First-principles data

TM run on InAsS4 (I-4), Cd_{In} defect, on 1 of 5 sublattice sites (remark: doubtful: the moment doesn't fit the electron count, so bands are partly filled on this k-mesh) finished: computed widest gap near the Fermi level = 2.069 eV, computed gap between filled and empty levels = 0.000 eV